First-principles data

Within DD-PBE0 on HSE06 geometries, the lanthanum–fluorine complex (La(Hf)–F(O)) in monoclinic HfO2 (space group P2_1/c, no. 14) (charge -1, spin 1/2, on the O site with 3 Hf at a mean 2.08 Å, about C1 symmetry, nucleus: Hf with 6 O at 2.07 to 2.28 Å and 1 F at 2.12 Å, with the most spin) (remark: hardly checked against measurements for such a metal; this charge is never the stable one; the orbital term is left out, and may be large; the isotropic part lacks core polarization) is found to have an isotropic hyperfine coupling constant of ¹⁷⁷Hf of -4.42 MHz and a ¹⁷⁷Hf dipolar HFC A_dip (A∥ = A_iso + 2A_dip) of 7.64 MHz.